Computed values

| Formula | Space group | Functional | Absorption of a small sphere in water (400 to 700 nm) [μm²/μm³] | Absorption of a small sphere in water (700 to 1350 nm) [μm²/μm³] |
|---|---|---|---|---|
| PdTe2Se4 | Cmmm | r²SCAN+rVV10 | 15 | 2.4 |